Calculated properties

3C-silicon carbide, Pt on the Si site, q = +1, 1 unpaired spin, defect density 1e20 cm⁻³, without phonon-carrier scattering | r2SCAN + T-matrix and Boltzmann transport (remark: this method missed its lab check on dopants that give free carriers; the defect's scattering is probably a little low; leaves out scattering by the defect's spin or reorientation; rough, as its electronic state depends on the k-points; sensitive to a small gap between the defect's levels) | κ_lat at 300 K with the defect modeled as a pure force-constant perturbation 106 W/m-K
indium gallium zinc oxide (R3m, No. 160), B on the Zn site, modeled as ordered, q = +1 defects at 1E20/cm³, no phonon scattering by electrons or holes | PBEsol (partly with r2SCAN force constants) + T-matrix and Boltzmann transport (remark: the same calculation in r2SCAN missed its lab check on dopants that give free carriers; the defect's scattering is probably a little low; the real, disordered material conducts heat much less well) | κL ∥ c at 300 K 14.1 W/m-K